Relaxed structures from a DFT study of N on O's site near the interface of amorphous HfO2 on amorphous InGa3Zn2O8

They can include metastable forms and reference structures, such as a clean host or a free molecule. Learned potentials proposed many of the starting structures, and made any amorphous part.

A periodic cell (Ga30Hf40In10NO159Zn20, charge +3), relaxed in r2SCAN:
260
Lattice="11 0 0 0 11 0 0 0 25.96" pbc="T T T"
Ga 0.915 4.803 0.221
O 0.666 1.312 0.343
Ga 1.864 9.329 0.53
O 4.557 5.724 0.743
O 4.336 10.984 0.672
O 0.606 8.011 0.809
O 3.509 8.45 0.906
Zn 4.802 1.887 0.978
O 10.325 5.796 0.961
In 9.738 2.436 1.053
O 7.713 9.938 1.33
Zn 7.298 0.828 1.728
O 1.886 5.493 1.703
O 7.23 5.852 1.704
Zn 7.127 7.952 1.772
In 9.823 9.809 1.787
O 1.093 10.357 1.902
Zn 5.729 4.59 2.05
Ga 1.453 1.298 2.074
O 6.237 2.635 2.145
Ga 4.549 9.78 2.104
O 3.208 2.033 2.195
O 0.648 3.047 2.333
Ga 0.559 6.769 2.272
O 9.093 7.767 2.299
O 9.354 0.856 2.437
In 3.513 6.785 2.439
Ga 8.95 5.602 2.508
O 8.955 3.711 2.57
Zn 2.705 3.851 2.711
O 5.285 8.09 2.859
O 5.819 0.074 3.048
O 1.752 7.846 3.183
O 4.287 4.942 3.405
O 3.383 10.159 3.488
Zn 7.545 2.925 3.597
O 10.637 5.805 3.572
Zn 4.083 1.016 3.701
Ga 1.529 9.66 3.689
Ga 0.242 4.08 3.831
O 10.375 9.634 3.934
O 1.203 0.771 4.011
O 8.216 6.071 4.27
In 10.116 0.817 4.416
In 9.118 7.964 4.443
Ga 6.815 10.676 4.523
O 1.954 4.267 4.611
Ga 5.505 7.915 4.703
O 7.162 8.902 4.722
O 3.522 6.974 4.914
O 8.098 0.983 4.996
O 10.367 2.983 5.021
O 6.658 3.567 5.142
Ga 3.499 5.126 5.164
O 3.733 1.838 5.368
Ga 7.243 5.229 5.517
O 1.693 9.444 5.603
O 5.919 6.462 5.724
In 1.92 1.06 5.976
O 6.03 0.227 6.105
Ga 2.835 8.14 6.126
Zn 5.066 2.927 6.165
O 10.768 0.236 6.428
O 9.782 7.931 6.433
O 4.647 8.765 6.385
Ga 10.524 3.502 6.743
Zn 0.075 9.303 6.697
Ga 7.546 1.23 6.812
O 4.083 4.564 6.854
Ga 4.784 10.463 7.154
O 7.974 5.315 7.261
O 10.601 5.17 7.412
Zn 5.692 7.28 7.399
O 3.067 0.021 7.477
O 0.846 2.318 7.49
O 9.112 2.427 7.464
O 6.324 2.408 7.594
Ga 9.121 6.737 7.631
O 2.117 7.566 7.742
Ga 10.343 0.994 8.045
O 8.305 0.042 8.191
Zn 1.011 6.024 8.232
O 7.416 7.757 8.258
In 7.739 3.71 8.584
O 0.481 9.87 8.667
Ga 4.227 4.716 8.767
O 5.712 10.496 8.754
O 4.611 6.707 8.903
Ga 7.34 9.491 8.863
Zn 1.93 2.595 9.012
Ga 2.274 10.339 8.989
Zn 5.466 1.701 9.249
O 3.84 2.933 9.172
O 10.174 7.074 9.224
Ga 2.905 7.467 9.489
O 2.451 5.552 9.566
O 6.079 4.645 9.674
O 3.522 9.222 9.785
O 10.217 1.206 9.884
O 7.331 2.125 10.011
Ga 10.775 8.819 10.039
Ga 8.486 0.67 10.119
O 2.086 0.787 10.055
In 6.261 6.684 10.248
O 8.914 9.582 10.241
O 8.904 4.196 10.405
Ga 9.628 5.902 10.619
O 1.357 7.893 10.618
O 6.457 8.907 10.579
O 1.304 3.209 10.731
Ga 4.918 10.061 10.788
O 4.947 0.915 10.954
O 8.162 6.817 11.146
Zn 0.669 0.455 11.29
Zn 7.131 3.6 11.344
Ga 1.953 4.918 11.346
In 3.275 2.075 11.416
O 0.067 5.364 11.566
Ga 8.054 8.606 11.608
O 3.607 4.108 11.729
In 10.392 3.203 11.8
O 0.015 9.619 11.889
O 5.219 6.684 12.049
N 7.648 0.615 12.058
O 7.934 1.734 12.515
Ga 1.087 8.021 12.509
O 4.757 9.74 12.598
O 10.59 1.297 12.654
Ga 4.835 5.027 12.682
O 2.111 6.29 12.794
O 2.348 0.887 12.891
O 6.202 3.796 12.95
O 1.081 3.599 13.329
O 10.512 7.347 13.328
Zn 5.739 8.198 13.272
O 7.7 8.547 13.342
Zn 10.102 10.496 13.423
O 9.491 4.273 13.516
Zn 3.245 10.251 13.614
Hf 0.2 5.435 13.793
O 2.078 8.589 14
Hf 6.785 0.802 14.214
Hf 1.118 1.842 14.253
O 4.367 5.146 14.48
Zn 8.973 7.481 14.534
O 8.552 10.866 14.591
Hf 3.158 6.871 14.713
O 5.075 1.792 14.867
O 4.924 7.876 14.976
Hf 5.783 3.768 15.148
O 0.261 10.884 15.073
O 7.602 2.354 15.247
O 10.337 2.308 15.254
O 1.623 5.65 15.279
O 5.955 10.46 15.403
O 10.071 5.764 15.541
O 2.986 10.561 15.501
Hf 9.037 3.977 15.601
O 7.23 5.074 15.562
O 2.296 2.399 15.712
Hf 9.55 0.737 16.108
O 7.986 7.883 16.102
Hf 1.363 9.474 16.249
Hf 4.45 0.559 16.446
Hf 6.143 8.695 16.485
O 2.592 7.692 16.564
O 10.887 7.982 16.667
Hf 0.658 6.098 17.022
O 0.075 3.926 17.053
O 5.385 3.876 17.081
O 10.187 10.305 17.443
Hf 1.885 3.041 17.498
O 8.473 4.223 17.57
O 5.447 7.138 17.605
O 6.002 1.121 17.688
O 4.747 9.736 17.679
Hf 6.846 5.533 17.762
Hf 9.113 8.423 17.788
O 9.348 1.722 17.871
O 7.445 9.631 17.943
O 2.092 10.053 17.938
O 3.513 1.767 17.985
O 2.256 4.981 17.985
Hf 3.591 8.057 18.427
O 0.944 1.603 18.563
O 8.216 6.781 18.644
Hf 9.993 3.566 18.816
O 10.73 5.713 18.846
Hf 5.337 2.773 18.851
O 1.631 7.536 19.028
Hf 10.188 0.38 19.22
Hf 6.554 10.981 19.339
Hf 2.717 0.382 19.445
O 6.1 4.709 19.408
O 10.116 8.398 19.559
O 3.82 6.456 19.699
O 6.995 2.058 19.844
Hf 1.774 5.637 19.932
O 4.705 0.887 20.048
O 0.831 3.805 20.117
O 3.36 9.408 20.072
O 8.473 10.772 20.148
O 8.837 4.469 20.177
O 0.818 10.717 20.261
O 9.894 2.053 20.43
O 4.202 3.399 20.426
Hf 9.454 6.421 20.419
Hf 0.915 8.713 20.594
O 6.215 9.726 20.971
O 2.39 1.585 21.123
Hf 4.748 5.289 21.166
Hf 7.668 3.24 21.338
O 0.393 6.71 21.276
O 8.087 7.633 21.307
Hf 0.582 2.304 21.503
O 2.657 5.521 21.745
Hf 8.179 9.572 21.838
Hf 4.422 8.998 21.876
Hf 4.249 1.982 22.023
O 6.644 4.862 21.971
O 5.33 7.138 22.022
O 10.32 9.392 21.973
O 2.328 8.364 22.121
O 9.133 5.602 22.399
O 6.257 2.113 22.512
O 4.233 10.924 22.517
O 4.271 3.95 22.895
Hf 7.271 6.624 22.93
O 8.73 2.786 22.985
O 0.496 3.49 23.079
Hf 1.673 6.699 23.098
O 0.466 0.921 23.198
O 7.285 8.647 23.507
O 8.736 10.722 23.506
Hf 10.733 10.132 23.769
Hf 9.667 4.389 23.91
O 3.209 1.695 24.014
O 0.383 8.167 23.98
O 4.327 8.894 24.013
Hf 7.137 2.162 24.419
O 3.158 6.33 24.401
O 0.359 5.755 24.528
O 5.848 5.922 24.471
Hf 1.298 2.172 24.631
Hf 3.963 10.837 24.553
O 6.104 0.268 24.668
O 8.578 6.442 24.682
Hf 4.181 4.451 24.779
O 1.954 10.264 24.928
O 8.084 3.859 25.137
Hf 7.54 9.936 25.154
O 5.458 2.974 25.398
Hf 10.242 7.324 25.405
Hf 4.694 7.429 25.352
O 10.721 3.468 25.508
O 2.371 3.797 25.476
O 9.655 9.382 25.527
Zn 7.25 5.448 25.809
O 8.226 1.219 25.893
O 6.355 8.345 25.948

A periodic cell (Ga30Hf40In10NO159Zn20, charge +2, net moment 1 μB), relaxed in r2SCAN:
260
Lattice="11 0 0 0 11 0 0 0 25.96" pbc="T T T"
Ga 0.855 4.81 0.234
O 0.615 1.325 0.358
Ga 1.832 9.336 0.539
O 4.518 5.73 0.733
O 4.321 10.987 0.671
O 0.56 8.03 0.803
O 3.478 8.457 0.909
Zn 4.773 1.895 0.971
O 10.282 5.814 0.966
In 9.683 2.447 1.058
O 7.68 9.948 1.327
Zn 7.265 0.838 1.736
O 1.855 5.515 1.694
O 7.195 5.869 1.706
Zn 7.094 7.967 1.773
In 9.793 9.823 1.786
O 1.069 10.374 1.901
Ga 1.424 1.323 2.076
Zn 5.711 4.594 2.055
Ga 4.537 9.789 2.109
O 3.181 2.05 2.176
O 6.207 2.64 2.15
O 0.615 3.077 2.333
Ga 0.534 6.787 2.268
O 9.057 7.781 2.3
O 9.321 0.867 2.437
Ga 8.915 5.616 2.522
In 3.495 6.792 2.452
O 8.908 3.728 2.562
Zn 2.675 3.866 2.696
O 5.273 8.099 2.859
O 5.811 0.085 3.061
O 1.737 7.863 3.17
O 4.271 4.936 3.388
O 3.367 10.195 3.474
Zn 7.516 2.946 3.611
O 10.613 5.826 3.569
Zn 4.087 1.051 3.692
Ga 1.518 9.682 3.68
Ga 0.223 4.104 3.847
O 10.362 9.654 3.92
O 1.199 0.809 3.999
O 8.193 6.076 4.289
In 10.116 0.838 4.416
In 9.106 7.975 4.441
Ga 6.813 10.701 4.542
O 1.944 4.279 4.593
Ga 5.533 7.892 4.702
O 7.16 8.923 4.714
O 3.552 6.965 4.878
O 8.11 0.994 5.007
O 10.326 3.004 5.014
O 6.667 3.577 5.168
Ga 3.504 5.109 5.158
O 3.752 1.939 5.326
Ga 7.285 5.221 5.598
O 1.697 9.438 5.566
O 5.956 6.467 5.761
In 1.935 1.17 5.948
O 6.044 0.286 6.116
Ga 2.854 8.149 6.076
Zn 5.11 2.939 6.222
O 4.668 8.775 6.341
O 10.805 0.277 6.412
O 9.775 7.975 6.413
Ga 10.471 3.528 6.747
Zn 0.09 9.331 6.662
Ga 7.617 1.248 6.84
O 4.086 4.578 6.846
Ga 4.812 10.452 7.128
O 10.708 5.253 7.207
O 8.073 5.242 7.306
O 3.109 0.072 7.387
O 0.852 2.381 7.442
Zn 5.719 7.324 7.416
O 9.135 2.428 7.519
Ga 9.238 6.671 7.568
O 6.416 2.423 7.653
O 2.163 7.588 7.689
Ga 10.35 0.974 8.061
O 8.398 0.04 8.188
Zn 1.077 6.022 8.183
O 7.463 7.752 8.252
O 0.538 9.914 8.6
O 5.766 10.497 8.722
In 7.782 3.667 8.823
Ga 4.28 4.757 8.764
Ga 7.457 9.497 8.849
Zn 1.915 2.708 8.94
O 4.661 6.793 8.938
Ga 2.312 10.418 8.909
Zn 5.53 1.601 9.147
O 3.88 2.923 9.088
O 10.321 7.069 9.125
Ga 2.954 7.519 9.429
O 6.067 4.688 9.52
O 2.49 5.58 9.503
O 3.562 9.298 9.671
O 10.351 1.204 9.914
O 2.158 0.877 9.956
Ga 10.897 8.834 9.978
O 7.445 1.97 10.213
O 9.304 4.18 10.165
In 6.423 6.655 10.176
O 9.061 9.509 10.179
Ga 8.683 0.587 10.317
Ga 9.769 5.912 10.516
O 1.443 7.898 10.576
O 6.588 8.967 10.562
O 1.401 3.308 10.699
Ga 4.989 10.04 10.708
O 5.046 0.948 10.932
O 8.321 6.838 11.084
In 3.378 2.255 11.176
Zn 0.86 0.54 11.312
Ga 2.029 5.038 11.361
O 3.741 4.287 11.544
O 0.138 5.439 11.608
Ga 8.168 8.617 11.611
Zn 6.439 2.205 11.84
In 10.5 3.237 11.757
O 0.212 9.709 11.784
O 5.571 6.593 12.055
N 8.486 0.153 12.245
O 4.65 9.507 12.427
Ga 1.156 8.134 12.495
Ga 5.035 4.977 12.622
O 2.711 1.059 12.728
O 10.967 1.454 12.811
O 2.172 6.463 12.77
O 7.417 0.698 12.858
O 5.888 3.42 13.153
Zn 5.828 8.165 13.242
O 1.297 3.79 13.303
O 10.589 7.448 13.326
O 7.767 8.575 13.345
Zn 10.134 10.618 13.251
O 9.609 4.164 13.548
Zn 3.442 10.364 13.543
Hf 0.191 5.503 13.776
O 2.114 8.722 14.063
Hf 1.695 2.046 14.165
O 4.205 5.251 14.275
Zn 9.098 7.729 14.581
Hf 3.161 6.96 14.659
Hf 6.98 0.738 14.896
O 4.995 7.794 14.933
O 10.955 10.395 14.939
O 2.769 0.051 15.21
O 5.241 1.731 15.24
O 8.443 2.132 15.329
Hf 5.035 3.71 15.286
O 1.575 5.798 15.276
O 5.644 10.287 15.415
O 2.927 3.037 15.484
Hf 8.717 4.165 15.499
O 6.865 4.81 15.492
O 9.953 5.845 15.47
O 8.356 10.547 15.538
O 0.584 1.811 15.817
O 7.973 7.74 16.143
Hf 1.37 9.468 16.052
Hf 9.841 0.754 16.179
O 2.7 7.84 16.528
Hf 6.179 8.609 16.478
Hf 4.246 0.289 16.639
O 10.899 8.013 16.651
O 10.899 3.972 16.927
Hf 0.494 6.05 16.975
Hf 1.745 2.972 17.196
O 5.186 3.973 17.234
O 8.381 4.259 17.52
O 5.398 7.087 17.585
O 2.334 10.347 17.625
O 10.239 10.319 17.596
O 5.916 1.066 17.662
Hf 6.744 5.487 17.839
Hf 9.096 8.449 17.785
O 4.824 9.645 17.826
O 9.396 1.735 17.922
O 3.404 1.82 17.909
O 2.057 4.858 17.942
O 7.403 9.551 18.006
Hf 3.577 8.002 18.428
O 0.923 1.772 18.675
O 8.143 6.785 18.663
Hf 9.959 3.589 18.788
O 10.649 5.722 18.826
Hf 5.212 2.728 18.864
O 1.591 7.537 18.971
Hf 10.067 0.407 19.313
Hf 6.446 10.909 19.314
Hf 2.567 0.49 19.414
O 6.07 4.654 19.498
O 3.758 6.368 19.64
O 10.063 8.349 19.568
O 6.889 2.008 19.835
Hf 1.7 5.617 19.884
O 4.563 0.87 19.998
O 3.204 9.386 20.037
O 8.745 4.462 20.129
O 0.771 10.67 20.142
O 8.358 10.757 20.161
O 0.635 3.916 20.256
Hf 9.38 6.421 20.401
O 9.781 2.079 20.501
O 4.119 3.379 20.45
Hf 0.89 8.689 20.564
O 6.114 9.716 20.984
O 2.28 1.612 21.174
Hf 4.678 5.269 21.191
Hf 7.59 3.229 21.295
O 0.346 6.718 21.251
O 8.021 7.638 21.314
Hf 0.487 2.376 21.534
O 2.59 5.528 21.716
Hf 8.097 9.569 21.847
Hf 4.316 9.005 21.86
O 10.259 9.445 21.937
Hf 4.157 1.984 22.044
O 6.579 4.852 22.007
O 5.247 7.141 21.993
O 2.257 8.361 22.135
O 9.075 5.601 22.384
O 6.174 2.113 22.502
O 4.139 10.928 22.51
O 4.189 3.958 22.911
Hf 7.211 6.618 22.922
O 8.643 2.814 22.98
O 0.437 3.521 23.133
Hf 1.599 6.683 23.082
O 0.387 0.943 23.225
O 7.231 8.641 23.523
O 8.669 10.726 23.503
Hf 10.663 10.14 23.749
Hf 9.592 4.407 23.919
O 3.154 1.698 24.035
O 0.3 8.168 23.951
O 4.279 8.9 23.998
Hf 7.079 2.173 24.403
O 3.1 6.34 24.389
O 0.303 5.768 24.539
O 5.795 5.939 24.468
O 6.05 0.275 24.645
Hf 1.24 2.181 24.648
Hf 3.915 10.838 24.555
O 8.533 6.429 24.674
Hf 4.119 4.467 24.799
O 1.916 10.263 24.933
O 8.021 3.863 25.153
Hf 7.485 9.95 25.159
Hf 4.641 7.442 25.345
O 5.404 2.986 25.394
Hf 10.189 7.338 25.404
O 10.657 3.48 25.52
O 2.315 3.807 25.491
O 9.603 9.393 25.521
Zn 7.192 5.46 25.812
O 8.164 1.224 25.884
O 6.297 8.362 25.956

A periodic cell (Ga30Hf40In10NO159Zn20, net moment 1 μB), relaxed in r2SCAN:
260
Lattice="11 0 0 0 11 0 0 0 25.96" pbc="T T T"
O 6.261 8.399 0.014
Ga 0.859 4.845 0.182
O 0.631 1.334 0.387
Ga 1.8 9.363 0.551
O 4.509 5.74 0.738
O 4.271 10.986 0.662
O 0.479 8.096 0.846
O 10.267 5.836 0.945
O 3.429 8.452 0.91
Zn 4.768 1.884 0.981
In 9.744 2.433 1.096
O 7.697 9.961 1.313
Zn 7.285 0.849 1.707
O 1.822 5.512 1.669
O 7.17 5.852 1.704
Zn 7.068 7.965 1.778
In 9.789 9.797 1.816
O 1.053 10.373 1.948
Ga 1.409 1.291 2.135
O 6.217 2.614 2.137
Zn 5.699 4.567 2.068
Ga 4.493 9.766 2.089
O 3.161 2.026 2.18
Ga 0.502 6.776 2.265
O 9.009 7.773 2.336
O 0.594 3.033 2.385
O 9.345 0.848 2.465
Ga 8.888 5.61 2.52
In 3.463 6.758 2.458
O 8.899 3.721 2.551
Zn 2.624 3.839 2.698
O 5.223 8.071 2.857
O 5.769 0.049 2.975
O 1.71 7.848 3.156
O 4.235 4.891 3.376
O 3.35 10.157 3.489
Zn 7.55 2.861 3.615
O 10.584 5.801 3.557
Zn 4.061 1.006 3.701
Ga 1.51 9.654 3.734
Ga 0.157 4.071 3.883
O 10.308 9.626 3.978
O 1.174 0.75 4.072
O 8.17 6.039 4.285
In 10.082 0.782 4.496
In 9.055 7.94 4.489
Ga 6.742 10.634 4.459
O 1.889 4.272 4.566
Ga 5.441 7.864 4.71
O 7.094 8.87 4.694
O 8.014 0.961 4.923
O 3.469 6.891 4.875
O 10.234 2.954 5.019
O 6.608 3.54 5.1
Ga 3.462 5.041 5.164
O 3.681 1.974 5.259
Ga 7.214 5.176 5.543
O 1.623 9.311 5.599
O 5.885 6.413 5.713
O 5.862 0.224 5.968
In 1.91 1.23 6.015
Ga 2.756 8.011 6.13
Zn 5.057 2.898 6.166
O 4.574 8.674 6.346
O 10.809 0.311 6.549
O 9.724 7.895 6.459
Ga 7.439 1.104 6.748
Zn 0.014 9.303 6.682
Ga 10.444 3.386 6.787
O 4.068 4.521 6.846
Ga 4.748 10.361 7.115
O 1.051 2.635 7.308
O 10.549 5.136 7.262
O 7.946 5.176 7.264
O 3.046 0.014 7.394
Zn 5.644 7.206 7.41
O 9.076 2.311 7.545
O 6.297 2.311 7.566
Ga 9.134 6.592 7.614
O 2.049 7.4 7.714
O 8.297 10.75 7.763
Ga 9.913 0.632 8.18
O 7.386 7.615 8.236
Zn 0.948 5.843 8.264
O 0.43 9.774 8.64
O 5.774 10.378 8.627
In 7.686 3.596 8.656
Ga 4.196 4.651 8.784
Ga 7.452 9.398 8.832
O 4.548 6.64 8.894
Ga 2.213 10.318 8.891
Zn 1.768 2.626 9.015
Zn 5.426 1.55 9.175
O 3.764 2.855 9.158
O 10.224 6.852 9.201
Ga 2.854 7.373 9.461
O 6.013 4.606 9.589
O 2.378 5.437 9.597
O 3.477 9.159 9.572
O 1.949 0.751 9.966
O 9.91 0.987 10.002
Ga 10.759 8.653 9.993
O 8.975 9.252 10.048
O 7.164 2.042 10.056
In 6.323 6.632 10.183
O 8.87 4.123 10.443
O 6.464 8.843 10.507
O 1.361 7.81 10.622
Ga 9.577 5.83 10.667
Ga 4.881 9.893 10.659
O 4.832 0.717 10.789
O 1.144 3.114 10.755
Ga 8.278 0.899 10.946
Zn 0.491 0.401 11.128
In 3.28 1.986 11.239
O 8.163 6.815 11.181
Ga 1.843 4.781 11.412
Zn 7.2 3.45 11.518
Ga 8.04 8.716 11.631
O 3.539 4.019 11.713
O 10.995 5.305 11.678
O 0.046 9.564 11.834
O 5.089 6.683 11.869
In 10.267 3.125 12.032
N 7.963 10.666 12.327
O 4.536 9.399 12.385
O 8.289 2.05 12.502
Ga 4.734 5.064 12.543
Ga 1.097 8.046 12.524
O 10.885 1.223 12.781
O 2.723 0.904 12.918
O 2.104 6.313 12.851
O 6.252 4.124 12.954
Zn 5.689 8.077 13.18
Zn 9.886 10.481 13.167
O 1.216 3.65 13.317
O 10.555 7.358 13.396
O 7.603 8.259 13.354
Zn 3.434 10.211 13.625
O 9.641 4.228 13.778
Hf 0.258 5.477 13.874
Hf 1.43 1.829 14.131
O 2.072 8.624 14.079
Hf 7.356 0.799 14.188
O 4.341 5.245 14.396
Zn 8.94 7.43 14.552
O 5.646 2.026 14.711
Hf 3.174 6.913 14.722
O 8.904 10.657 14.859
Hf 5.821 4.03 15.032
O 4.918 7.944 14.956
O 0.618 0.003 15.165
O 6.088 10.608 15.3
O 8.376 2.132 15.372
O 1.681 5.623 15.383
O 2.873 2.332 15.518
O 3.329 10.52 15.533
O 0.11 2.439 15.63
O 7.399 5.053 15.594
O 10.124 5.907 15.632
Hf 9.244 4.008 15.831
Hf 9.928 0.859 16.126
Hf 4.547 0.991 16.125
O 7.95 7.869 16.145
Hf 1.541 9.505 16.146
Hf 6.159 8.847 16.436
O 2.677 7.662 16.604
O 10.986 8.117 16.674
O 5.422 3.948 17.003
Hf 1.788 3.026 17.146
Hf 0.716 6.233 17.091
O 10.992 4.154 17.161
O 5.474 7.177 17.536
O 10.169 10.382 17.515
O 5.924 1.205 17.603
O 8.466 4.274 17.715
Hf 9.144 8.505 17.732
Hf 6.88 5.626 17.77
O 9.487 1.837 17.908
O 3.489 1.919 17.899
O 7.506 9.711 17.88
O 2.186 10.075 17.894
O 2.224 4.834 18.032
O 4.955 9.7 17.95
Hf 3.673 8.09 18.429
O 1.025 1.743 18.48
O 8.25 6.858 18.673
Hf 5.277 2.859 18.782
Hf 10.038 3.652 18.936
O 10.762 5.794 18.934
O 1.648 7.523 18.987
Hf 6.398 10.943 19.206
Hf 10.062 0.412 19.26
Hf 2.673 0.505 19.306
O 6.081 4.782 19.395
O 10.133 8.461 19.543
O 3.835 6.481 19.683
O 6.912 2.104 19.785
Hf 1.777 5.625 19.925
O 4.623 0.932 19.985
O 3.244 9.427 20.1
O 8.346 10.812 20.119
O 0.78 10.802 20.179
O 0.739 3.888 20.313
O 8.847 4.543 20.29
O 4.201 3.45 20.429
Hf 9.461 6.523 20.448
O 9.865 2.08 20.472
Hf 0.97 8.783 20.517
O 6.128 9.752 20.926
O 2.361 1.618 21.112
Hf 4.742 5.334 21.165
Hf 7.592 3.26 21.282
O 0.403 6.805 21.281
O 8.044 7.699 21.319
Hf 0.558 2.285 21.539
O 2.655 5.594 21.748
Hf 8.084 9.641 21.806
Hf 4.364 9.05 21.862
O 10.259 9.483 21.93
Hf 4.208 2.013 21.988
O 6.632 4.911 21.977
O 5.287 7.186 22.02
O 2.276 8.446 22.157
O 6.221 2.139 22.502
O 9.133 5.741 22.498
O 4.223 10.968 22.52
O 8.699 2.808 22.924
O 4.237 3.971 22.896
Hf 7.226 6.688 22.95
O 0.481 3.477 23.127
Hf 1.624 6.768 23.076
O 0.425 0.935 23.233
O 7.161 8.724 23.48
O 8.654 10.768 23.49
Hf 10.649 10.153 23.74
Hf 9.661 4.366 23.852
O 3.164 1.718 24.015
O 0.322 8.208 23.971
O 4.261 8.924 24.016
Hf 7.102 2.206 24.403
O 3.089 6.355 24.411
O 0.3 5.791 24.511
O 5.78 5.964 24.464
Hf 3.919 10.863 24.555
O 6.065 0.318 24.697
Hf 1.269 2.173 24.671
Hf 4.135 4.479 24.777
O 8.434 6.651 24.756
O 8.018 3.956 25.025
O 1.913 10.303 24.953
Hf 7.484 9.951 25.145
O 5.421 3.006 25.402
Hf 10.177 7.357 25.393
Hf 4.617 7.455 25.356
O 10.664 3.493 25.522
O 2.324 3.819 25.474
O 9.589 9.424 25.498
Zn 7.196 5.497 25.803
O 8.208 1.306 25.889
